Calculated properties

crystal	symmetry	case	expt.	functional	result
Li4Ba3Si8	C2/m	-	-	r2SCAN+rVV10	density 3.44 g/cm³; energy above competing phases 14 meV/atom; cohesive energy 3.84 eV/atom; states at Fermi level 0.09 per eV per atom
Ba3ZnIr2O9	P63/mmc	-	-	r2SCAN	density 8.16 g/cm³; energy above competing phases 9 meV/atom; cohesive energy 5.10 eV/atom
Mg2V4O9	C2/c, #15	-	-	r2SCAN+U	density 4.36 g/cm³
K2MnO3	Cmcm, #63	-	K2MnO3 (phase not stated): density = 3.071 g/cm³ (298 K)	r2SCAN	density 3.32 g/cm³; energy above competing phases 29 meV/atom; cohesive energy 4.15 eV/atom
Zn3TeSe2	Imm2, #44	-	-	r2SCAN+rVV10	density 5.50 g/cm³; energy above competing phases 16 meV/atom; cohesive energy 2.87 eV/atom
MgAuZn2	P63mc	-	-	PBEsol	density 8.74 g/cm³; energy above competing phases -13 meV/atom; states at Fermi level 0.23 per eV per atom
TiSn4O10	P-1	-	-	r2SCAN	density 6.43 g/cm³; energy above competing phases 21 meV/atom; cohesive energy 5.21 eV/atom
SrSiN2	P2_1/c, #14	-	-	r2SCAN+rVV10	density 4.38 g/cm³; energy above competing phases -93 meV/atom; cohesive energy 5.55 eV/atom
CuTaO3	C2/m, #12	-	-	r2SCAN	density 7.08 g/cm³; energy above competing phases 42 meV/atom; cohesive energy 6.32 eV/atom
Ca4AuCd3	Pmm2, #25	-	-	r2SCAN	density 5.06 g/cm³; energy above competing phases 41 meV/atom; cohesive energy 2.32 eV/atom; states at Fermi level 0.79 per eV per atom
Nb3N2	R-3c, #167	-	-	HSE06	density 8.35 g/cm³; energy above competing phases 35 meV/atom
Mg18Zn8TiO27	R-3m, #166	-	-	r2SCAN	density 4.66 g/cm³; energy above competing phases 84 meV/atom; cohesive energy 4.81 eV/atom
ordered BeSiAs1.5P0.5	C2, #5	-	-	r2SCAN	density 3.73 g/cm³; energy above competing phases 4 meV/atom; cohesive energy 3.95 eV/atom
InNb6Te3Se5	P-6, #174	-	-	r2SCAN+rVV10	density 7.45 g/cm³; energy above competing phases 7 meV/atom; cohesive energy 5.09 eV/atom; states at Fermi level 0.29 per eV per atom
Sr2CuN2	I4/mmm, #139	-	-	r2SCAN+rVV10	density 4.91 g/cm³; energy above competing phases 40 meV/atom; cohesive energy 4.14 eV/atom; states at Fermi level 0.42 per eV per atom
Nb5Te8	C2/m, #12	-	-	r2SCAN+rVV10	density 7.41 g/cm³; energy above competing phases 33 meV/atom; cohesive energy 4.67 eV/atom; states at Fermi level 0.30 per eV per atom
Al7BN8	Cm, #8	-	-	r2SCAN+rVV10	density 3.31 g/cm³; energy above competing phases 131 meV/atom; cohesive energy 5.94 eV/atom
Ag4Hg3Sn2Se9	P1, #1	-	-	r2SCAN+rVV10	density 6.63 g/cm³; energy above competing phases 18 meV/atom; cohesive energy 2.82 eV/atom
BaIn2P2	P2_1/m, #11	-	-	r2SCAN+rVV10	density 5.23 g/cm³; energy above competing phases -15 meV/atom; cohesive energy 3.69 eV/atom
HoFe6Ga6	Immm, #71	-	-	r2SCAN	density 8.30 g/cm³; energy above competing phases -14 meV/atom; states at Fermi level 0.40 per eV per atom
Ti2MoCu	Fm-3m	-	-	r2SCAN	density 7.12 g/cm³; energy above competing phases 23 meV/atom; cohesive energy 4.84 eV/atom; states at Fermi level 0.77 per eV per atom
Rh2CdGe	P4/mmm, #123	-	-	r2SCAN	density 10.76 g/cm³; energy above competing phases 2 meV/atom; cohesive energy 4.36 eV/atom; states at Fermi level 0.33 per eV per atom
copper antimony disulfide	Pnma, #62	-	density = 4.95 g/cm³ (chalcostibite)	r2SCAN	density 4.64 g/cm³; energy above competing phases 55 meV/atom; cohesive energy 3.36 eV/atom
Sn8Ge7IrF48	Fmmm, #69	-	-	r2SCAN0	density 3.67 g/cm³; energy above competing phases 84 meV/atom
Sm6MoO12	R-3, #148	-	-	r2SCAN	density 7.18 g/cm³; energy above competing phases 5 meV/atom
Mg6Pt5Cu	P2/m, #10	-	-	r2SCAN	density 10.63 g/cm³; energy above competing phases 16 meV/atom; cohesive energy 4.33 eV/atom; states at Fermi level 0.22 per eV per atom
ZnGaPbSb3	Imm2	-	-	r2SCAN+rVV10	density 6.27 g/cm³; energy above competing phases 78 meV/atom; cohesive energy 2.73 eV/atom; states at Fermi level 0.07 per eV per atom
Rb2CdGeSe4	Fddd	-	-	r2SCAN	density 2.75 g/cm³; energy above competing phases 94 meV/atom; cohesive energy 2.94 eV/atom
Sr3Ti3O8	C2/m, #12	-	-	r2SCAN	density 4.92 g/cm³; energy above competing phases 46 meV/atom; cohesive energy 6.28 eV/atom; states at Fermi level 0.21 per eV per atom
Fe11O12	P-1, #2	-	-	r2SCAN+U	density 5.63 g/cm³; energy above competing phases 40 meV/atom
V13Mo26C26O	R3, #146	no spin	-	r2SCAN	density 8.01 g/cm³; cohesive energy 6.47 eV/atom; states at Fermi level 0.468 per eV per atom
Y2MgNi2	Cmmm, #65	-	-	r2SCAN	density 5.09 g/cm³; energy above competing phases -11 meV/atom; cohesive energy 4.19 eV/atom; states at Fermi level 0.69 per eV per atom